Simulation summary

hydrogen-terminated Ge(110) surface, reaction H* + H* → H2(g) (recombinative desorption) at two top atoms that face each other across a trough (Ge-H and Ge-H), A = 1.36 nm² per surface cell by r2SCAN+rVV10 (remark: this method missed its lab check on barriers) -> activation energy barrier (E_a) 1.73 eV, reverse barrier height with respect to the products in their adsorbed state 0.10 eV
α-SiO2 (cristobalite) (101) functionalized with 4.9 OCH3 groups per nm², etch step (*O)3Si(OCH3) + HCl(g) → (*O)3SiCl + CH3OH(g) (HCl replacing OCH3), simulation cell of 1.63 nm² by HSE06-D3(BJ)//r2SCAN+rVV10 with a ωB97M-V cluster correction (remark: r2SCAN+rVV10 missed its lab check on barriers) -> E_a (from the adsorbed state) 1.28 eV, saddle-point energy relative to the separated-reactant asymptote 1.00 eV, energy barrier for the back reaction from the adsorbed product complex 1.03 eV, effective activation energy E_a,eff (largest rise from any state to any subsequent state, desorption included) 1.28 eV